Computed values

| formula | space group | case | method | remark | result |
|---|---|---|---|---|---|
| monoclinic Ni4Pt3Co | Cm, monoclinic | - | r2SCAN | - | density of states within about 0.4 eV of the Fermi level 0.966 states/eV per atom; spin polarisation near the Fermi level -68.91 %; largest spin moment on one atom 2.144 μB |
| BaIr4Si4 | I4/m | - | rSCAN | - | density of states within about 0.4 eV of the Fermi level 0.258 states/eV per atom |
| orthorhombic NiNbB2 | Pnma, orthorhombic | - | r2SCAN+rVV10 | - | density of states within about 0.4 eV of the Fermi level 0.360 states/eV per atom |
| BaPt2P2 | I4/mmm | neutral Ba vacancy, 25-atom cell | HSE06 | - | density of states within about 0.4 eV of the Fermi level 0.222 states/eV per atom |
| Ti3CoAl8 | P2/m | neutral Al vacancy (site 3 of 5), 24-atom cell | LDA | - | density of states within about 0.4 eV of the Fermi level 0.579 states/eV per atom |
| monoclinic Al2In4N3P3 | Cm, monoclinic | Se(P) center (next to 2 Al and 2 In), 1-in-9 replacement | r2SCAN+SOC | - | density of states within about 0.4 eV of the Fermi level 0.070 states/eV per atom |
| trigonal Al2Cu3Ti5 | P3m1, trigonal | neutral Al(Cu) center (site 3 of 3), 40-atom supercell | HSE12s | - | density of states within about 0.4 eV of the Fermi level 0.566 states/eV per atom |
| trigonal Pt2IrY3Mg3 | P31m, trigonal | neutral N(i) center, 27-atom supercell | HSE12s | - | density of states within about 0.4 eV of the Fermi level 0.476 states/eV per atom |
| monoclinic Ga5HfMg2 | C2/m, monoclinic | Si(Ga) center (next to 8 Ga and 4 Hf), 1-in-20 replacement | HSE06 | doubtful | density of states within about 0.4 eV of the Fermi level 0.303 states/eV per atom |
| cubic AlTi7 | Fm-3m, cubic | Si(Al) center, 1-in-4 replacement | r2SCAN | - | density of states within about 0.4 eV of the Fermi level 1.362 states/eV per atom |
| cubic RuMn4Ta | F-43m, cubic | neutral V(Ru) center, 24-atom supercell | PBEsol | doubtful: the average over energy may be far from the value at the Fermi level itself, and can even change the other way | density of states within about 0.4 eV of the Fermi level 1.294 states/eV per atom |
| A15 PdV3 | - | - | MVS | - | density of states within about 0.4 eV of the Fermi level 1.258 states/eV per atom |
| AgAu2InSb2 | P-4m2 | - | HSE06 | - | density of states within about 0.4 eV of the Fermi level 0.303 states/eV per atom |
| orthorhombic CuAu3La2 | Pmm2, orthorhombic | Pt(Au) center (next to 3 Au), 1-in-12 replacement | HSE06 | - | density of states within about 0.4 eV of the Fermi level 0.566 states/eV per atom |
| tetragonal AlAg2Ti3 | P4/mmm, tetragonal | - | HSEsol | doubtful: the cells may be in different spin or electronic states, so their differences needn't come from the stated change | density of states within about 0.4 eV of the Fermi level 0.548 states/eV per atom |
| Ru2PdNi3GeSi2 | Amm2 | - | PBEsol | - | density of states within about 0.4 eV of the Fermi level 0.588 states/eV per atom; energy of mixing from Pd3Ni3GeSi2 and Ru3Ni3GeSi2 in the P-62m structure 22.55 meV/atom |